Within DFT-LDA, trigonal Zr$_3$S$_5$Te [#156] (at a pressure of 6 GPa) is found to have a volume of 19.9 Å^3/atom.